{"compound": "Cu5Sn", "space_group": "R32", "method": "HSEsol", "computed band gap [eV]": 0.0, "measured": "Cu5Sn (phase not stated): band gap = 0 eV (metallic, no gap)"}
{"compound": "AlN", "space_group": "F-43m", "system": "+4.5% strain along the [001] axis, no transverse cell relaxation", "method": "PBEsol", "computed band gap [eV]": 3.0, "measured": "unstrained AlN (zincblende, F-43m): band gap = 5.34 eV"}
{"compound": "Co3NiF4Br4", "space_group": "Cm", "method": "rVV10", "computed band gap [eV]": 0.5}
{"compound": "BeTe", "space_group": "F-43m", "system": "+2.4% equibiaxial strain in (110)", "method": "HSE06", "computed band gap [eV]": 2.6, "measured": "unstrained BeTe (zinc blende, F-43m): band gap = 2.8 eV (300 K, indirect, optical reflection)"}